First-principles data

With MACE-MPA-0 (machine-learned potential), we obtain for Y$_{2}$CuAl$_{3}$ intermetallic (Cm, monoclinic) (remark: without LO-TO splitting) a highest phonon wavenumber at q = 0 (without LO–TO splitting) of 320 cm-1. Calculations on Ti$_{3}$Te$_{4}$ (titanium telluride) (R$\bar{3}$m, rhombohedral) with r2SCAN+rVV10 (remark: without LO-TO splitting) yield a highest phonon wavenumber at q = 0 (without LO–TO splitting) of 245 cm-1.